Computed values

Crystal & Symmetry & Functional & Result \\
\hline
intermetallic LaCo$_4$Al (131) surface & Cmmm, orthorhombic & r²SCAN & surface energy γ 1.57 J/m² \\
CaCdO$_3$TeV & P1, triclinic & r²SCAN & calculated minimum direct energy gap 0.78 eV \\
NbVMn6 & Pm & r²SCAN & crystallographic density D$_x$ 6.76 g/cc; atomization energy per atom 3.70 eV atom⁻¹; DOS at the Fermi level 0.777 per eV per atom \\
Hf$_3$P$_4$ (hafnium phosphide) & P4/nmm, tetragonal & r2SCAN+rVV10 & E$_f$ -1.21 eV atom⁻¹ \\